DFT results

SnCu (P6/mmm) by WC (remark: doubtful: it includes the strain energy of another functional's geometry) → structural energy difference relative to the P63/mmc form 107.2 meV per atom
MgCN2 (I-42d, #122) by GGA-PBEsol → structural energy difference relative to the P63/mmc form 93.15 meV per atom